{"compound": "NiZn3O4", "space_group": "Cmc21", "method": "DFT-HSE06", "strength of the strongest infrared line in HSE06 [km/mol per formula unit]": 1252, "strength per volume of all the infrared lines in HSE06 [km/mol per Å³]": 41.97, "share of the strongest infrared line in the strength of all, in HSE06 [%]": 31, "highest vibration at Γ, without the longitudinal shift, in HSE06 [cm⁻¹]": 576}